According to r2SCAN+rVV10, a freestanding Hf₀.₅Zr₀.₅O₂ membrane with (112) faces and 8 cation layers, derived from the tetragonal P42/nmc polymorph (hkl for a 3.6 × 3.6 × 5.2 Å cell, Hf/Zr planes alternating, 3 × (O → 2 F) per face per 37 Å²) (remark: not checked against measurements; the film left that phase as it relaxed, and what it became depends on the search; rough, as the bare film leaves this phase) has a reaction energy ΔEr of the pristine film with HF, releasing H₂O, per O replaced by 2 F (negative if favourable) of -2.245 eV.
At the r2SCAN+rVV10 level, a-Al₂O₃/a-InGaZn₄O₇ interface with a nearby oxygen vacancy (1.4 Å into the amorphous InGaZn4O7 from interface 2, total charge 0, reaction: the O vacancy + H2 → 2 H on its cations) (remark: one path at one site in one model; the reactants have a lower arrangement; not checked against measurements) shows an initial-state energy relative to the isolated neutral site and gas-phase H₂ of 0.75 eV.
At the ωB97M-V/C-PCM//B3LYP-D4 level, water attack in the aqueous phase that breaks the Si–Si bond of Si(OH)F-Si on a (100)-type edge of a ten-atom silicon cage passivated with hydrogen (microsolvated by 3 additional waters, in pure water, associative channel, not the lowest located) (remark: this method missed its lab check) shows a maximum Gibbs energy rise from the reactants or any minimum to a later transition state at 25 °C of 84.9 kJ mol⁻¹.
According to ωB97M-V//ωB97X-D3(BJ), the gas-phase dissociation Se(SiMe3)⁺ → Se + SiMe3⁺ (remark: not checked against measurements) has a D(0 K) of 1.14 eV.
At the HSE06-D3(BJ)//r2SCAN+rVV10 level, the reaction Cl* + H* → HCl(g) (recombinative desorption) at neighbouring atoms of two dimers in one row (Si-Cl and Si-H) on otherwise clean Si(001)-2x1, the first atom's dimer partner being one Sn atom (2.36 nm² surface cell) (remark: r2SCAN+rVV10 missed its lab check on barriers; no saddle was found) shows an activation energy Ea of 2.63 eV.
At the PBEsol level, Ce-doped tetragonal HfO₂ (P42/nmc) with 12.5% of the cation sites substituted (epitaxial constraint: polar phase (111), biaxial strain -2%, orientation of lowest energy for this phase, 1 SQS, Hf₂₈Ce₄O₆₄) (remark: not checked against measurements; the tetragonal cell is distorted, and is tetragonal only on average) shows an average high-frequency dielectric constant ε∞ of 5.40.
According to r2SCAN+rVV10, a gain peak (mostly the twist of NH2 bonded to two Si; the higher in wavenumber of 2 such) in the infrared difference spectrum (after less before, reacting groups only, field normal to the surface, 20 cm-1 line width) of the step N-H* + MoF6 → N-MoF5* + HF on β-Si3N4(0001) with 6.0 NH2 and 6.0 NH per nm² (1.5 nm² cell) (remark: such values missed their lab check in r2SCAN+rVV10; the product may have lower forms) has a harmonic wavenumber of 1150 cm-1.
At the optB86b-vdW level, a 5-layer stack of BN in Ab Bc Ca Bc Ab stacking (site order: bottom to top, uppercase = anion) (remark: not checked against measurements) shows a ΔV (electrostatic potential averaged over atomic sites, layer 2 − layer 1, counted from the bottom) of 163.2 mV, a ΔV (electrostatic potential averaged over atomic sites, layer 3 − layer 2, counted from the bottom) of 140.9 mV, a ΔV (electrostatic potential averaged over atomic sites, layer 4 − layer 3, counted from the bottom) of -140.9 mV and a ΔV (electrostatic potential averaged over atomic sites, layer 5 − layer 4, counted from the bottom) of -163.2 mV.